First-principles data

* Pd at the Σ13 (431)[-111] symmetric tilt grain boundary in fcc Cu, solute concentration at the boundary of 1 atom/0.98 nm²: RPBE (remark: the same calculation in r2SCAN missed its lab check) minimum segregation energy over all sites, relative to a substitutional site in bulk Cu (negative if bound) -0.23 eV